Calculated properties

Within DFT-HSE06, Pd2CdCu3 [P4/mmm] is found to have a N(E) within ~0.2 eV of EF of 0.230 states/eV per atom.
Within optB88-vdW, SrLuZn2Si2 [P-3m1] (on the lattice of SrLaZn2Si2) is found to have a N(E) within ~0.2 eV of EF of 0.474 states/eV per atom.
CCrTa [P3m1] (+1.5% (11-20) biaxial strain) was studied in DFT-r2SCAN, where its N(E) within ~0.2 eV of EF equals 0.446 states/eV per atom, its mean magnitude of the group velocity on the Fermi surface equals 3.935 10⁵ m/s, its E_strain equals 8.948 meV atom⁻¹ and its avg. in-plane stress (+ = tension) equals 7.870 GPa.
Zr3NiO [Cmcm] (+1% biaxial strain in the (001) plane) was studied in DFT-PBEsol, where its N(E) within ~0.2 eV of EF equals 0.693 states/eV per atom, its E_strain equals 3.065 meV atom⁻¹ and its avg. in-plane stress (+ = tension) equals 3.062 GPa.
IrLaNaSr2 [P4/mmm] was studied in revTPSS, where its N(E) within ~0.2 eV of EF equals 0.616 states/eV per atom.
Within DFT (LDA), MoRuV2 [Fm-3m] (same cell size and shape as Nb2MoRu) is found to have a N(E) within ~0.2 eV of EF of 0.679 states/eV per atom.
Within WC, Mg2AgZn2Hg [C2/m] (+2.25% biaxial strain in the (001) plane) is found to have a N(E) within ~0.2 eV of EF of 0.277 states/eV per atom and an avg. in-plane stress (+ = tension) of 3.666 GPa.
copper selenophosphate [P-43m] (-1% (001) biaxial strain) was studied in DFT (LDA), where its N(E) within ~0.2 eV of EF equals 0.362 states/eV per atom.